{"formula": "[CeF2(H2O)7]²⁺(aq)", "case": "tricapped trigonal prismatic, singlet", "xc": "B3LYP-D4/C-PCM with no outer waters", "shortest bond length from Ce to F [Å]": 2.080, "longest bond length from Ce to F [Å]": 2.085, "shortest bond length from Ce to water [Å]": 2.512, "longest bond length from Ce to water [Å]": 2.601}